crystal	symmetry	case	lab value	functional	remark	result
intermetallic WMoRh₂Co₄	Amm2	substitutional Fe on the Mo site, sublattice concentration 1/4	-	r2SCAN	-	D(E) averaged from about 0.4 eV below to about 0.4 eV above EF 0.657 states/eV per atom; spin polarization ratio near the Fermi energy -20.74 %; cell spin magnetic moment 18.48 μB; maximum atom-resolved spin moment 3.211 μB
In3AlP2As2	P3m1	Se substituting for As (next to 4 In), 1 in 8	-	r2SCAN	doubtful	substitution energy 0.30 eV
WPt5Zn4	P4/mmm	(110) surface, 7.9 Å film	-	r2SCAN	-	nearest-neighbor distance averaged over all atoms 2.638 angstrom; film thickness (nucleus to nucleus) 6.183 angstrom; shortest interatomic distance d_min 2.601 angstrom
Rb₂MnHgCl₆ (rubidium manganese mercury chloride)	Fm3̄m	(100) facet, 7.2 Å thick	-	LDA	not the ground state; doubtful: the run may have ended in a false, metastable or unconverged electronic or spin state	ionization potential 6.13 eV
CdHg₄STe₄	Imm2	-	-	PBEsol	-	wavenumber of the lowest-lying optical phonon at the Brillouin zone centre (negative if imaginary) 19.56 cm^-1
intermetallic Ta₄WCr	P4/mmm	(110) facet, 6.7 Å thick	-	PBEsol	-	D(E) averaged from about 0.2 eV below to about 0.2 eV above EF 1.249 states/eV per atom
YFeGe₂ (yttrium iron germanide)	R3̄m	(112̄0) facet, 8.0 Å thick	-	r2SCAN	not the ground state	D(E) averaged from about 0.2 eV below to about 0.2 eV above EF 0.438 states/eV per atom; spin polarization ratio near the Fermi energy -35.80 %; maximum atom-resolved spin moment 2.824 μB
zinc metasilicate (ZnSiO₃)	R3m	(112̄0) facet, 6.3 Å thick	-	MACE-MPA-0+D3(BJ) (machine-learned potential)	-	surface formation energy -0.03 J m-2
intermetallic FePt₂Ni	P4/mmm	-	a = 3.871, c = 3.635 Å (ferronickelplatinum)	r2SCAN	-	lattice parameter a 3.857 angstrom; c-axis length 3.637 angstrom
intermetallic Nb₂Mn₃Pt	R3̄m	substitutional Au on the Pt site, sublattice concentration 1/4	-	PBEsol	-	D(E) averaged from about 0.4 eV below to about 0.4 eV above EF 1.128 states/eV per atom
MgCd₅HgTe₇ (magnesium cadmium mercury telluride)	P1	substitutional As on the Te site (site 5 of 7), sublattice concentration 1/14	-	MACE-MPA-0 (machine-learned potential)	-	substitution energy 0.89 eV
In₅PAs₂Sb₂	I4̄m2	(100) facet, 6.6 Å thick	-	HSE06	-	CBM depth below vacuum 4.27 eV
Zn4In4Ga3Ge	P1	-	-	HSE06	-	computed band gap 0.00 eV
In2Al3P3As2	Cm	Sn substituting for P (next to 4 Al), 11.1% Sn	-	HSE06	doubtful: the k-mesh, or the interpolation on it, may be too coarse	cell spin magnetic moment 0.250 μB; maximum atom-resolved spin moment 0.064 μB
Co4Zn4Sn2SiGe	Imm2	-	-	r2SCAN	-	mean interatomic distance between germanium and its 10 nearest neighbouring atoms 2.690 angstrom
intermetallic Y₃RuNi₂	P4/mmm	(110) facet, 9.4 Å thick	-	SOGGA	doubtful: it includes the strain energy of another functional's geometry	surface formation energy 1.48 J m-2
AlB2-type magnesium diboride	-	substitutional C on the B site, sublattice concentration 1/48	-	r2SCAN	-	substitution energy 0.06 eV
Sr2CdO3	Imm2	Hg substituting for Cd, 1 in 5	-	HSE06	doubtful: it includes the strain energy of another functional's geometry	substitution energy 1.26 eV
Hg₃ZnS₄ (mercury zinc sulfide)	P4̄3m	neutral S interstitial, 32-atom supercell, elemental reference states	-	PET-OMat-S (machine-learned potential)	-	E_form 1.46 eV
intermetallic CaPdBi	-	film with its surfaces parallel to the (110) planes, about 7 Å thick, with lanthanum in place of the outermost calcium	-	HSE12	-	D(E) averaged from about 0.2 eV below to about 0.2 eV above EF 0.450 states/eV per atom
Sb₂AsS₂	C2/m	substitutional Al on the Sb site (3-fold site), sublattice concentration 1/12	-	HSE06+D3(BJ)	-	computed largest eigenvalue gap in the neighborhood of the Fermi level 0.737 eV; computed occupied-unoccupied gap 0.737 eV
Mo₂STe₃	C2/m	2D form, 1L	-	G0W0+BSE	-	Eb (lowest direct exciton) 0.456 eV; lowest bright exciton energy 1.416 eV
Hf₄CN	I4̄m2	-	-	r2SCAN	-	ρ 12.85 g cm⁻³; nearest-neighbor distance averaged over all atoms 2.235 angstrom; mean interatomic distance between hafnium and its 3 nearest neighbouring atoms 2.244 angstrom
MgPbSnSe₃ (magnesium lead tin selenide)	P3m1	(112̄0) facet, 8.3 Å thick	-	mTASK	-	ionization potential 4.83 eV
LaYCu4O8	I-4	-	-	PBEsol	-	D(E) averaged from about 0.4 eV below to about 0.4 eV above EF 0.401 states/eV per atom; spin polarization ratio near the Fermi energy 16.58 %; maximum atom-resolved spin moment 0.221 μB; mixing enthalpy with respect to I41/a LaCu₂O₄ and I41/a YCu₂O₄ 2.905 meV per atom
Sr2AlO4	I4/mmm	-	-	MACE-MPA-0 (machine-learned potential)	-	second-order elastic constant C44 50.97 GPa; VRH Poisson's ratio 0.280; longitudinal acoustic velocity (polycrystalline average) 6.010 km s⁻¹; shear sound speed (polycrystalline) 3.322 km s⁻¹; θD from the mean sound velocity 464.2 K
TiPdNiGa	F-43m	neutral Ga vacancy, 32-atom cell, from the pure elements	-	PBEsol	-	E_form 2.55 eV
Cu₂CrSe₄ (copper chromium selenide)	I4̄2m	-	-	r2SCAN0	-	computed largest eigenvalue gap in the neighborhood of the Fermi level 1.703 eV; computed occupied-unoccupied gap 1.703 eV
PdTe₅ (palladium telluride)	P2/m	-	-	HSE06	doubtful: it includes the strain energy of another functional's geometry	formation energy from the elements -0.15 eV/atom
intermetallic Ca₃Mg₈La	R3m	substitutional Mn on the Mg site (site 1 of 4), sublattice concentration 1/32	-	HSE06	-	D(E) averaged from about 0.4 eV below to about 0.4 eV above EF 0.603 states/eV per atom; spin polarization ratio near the Fermi energy -1.60 %; cell spin magnetic moment 4.458 μB; maximum atom-resolved spin moment 4.766 μB
TiWB₂ (titanium tungsten boride)	Amm2	neutral W-on-Ti antisite defect, 28-atom supercell, elemental reference states	-	HSE06	doubtful: it includes the strain energy of another functional's geometry	E_form 1.58 eV
intermetallic Mn₃Ga₄	R3̄m	neutral Ga vacancy (11-fold site), in the gallium-rich limit, using a cell of 28 atoms	-	PET-OMat-S (machine-learned potential)	-	E_form 1.58 eV